Calculations on Fe dissolved in TiSi (titanium silicide) (space group Pnma, orthorhombic) (element-rich limits at μi = μi(pure element) or where a vacancy formation energy reaches zero, other compounds neglected) with RPBE on r²SCAN geometries (remark: not checked against measurements) yield a Ti-rich equilibrium activation enthalpy of interstitial diffusion, with its most stable site as the zero of energy of 3.64 eV and a Si-rich equilibrium activation enthalpy of interstitial diffusion, with its most stable site as the zero of energy of 3.02 eV.